Simulation summary

cubic Co23B6 (Fm-3m) by r2SCAN → ε_misfit for the best simple lattice match to GaAs(001) without symmetry breaking 9.3 %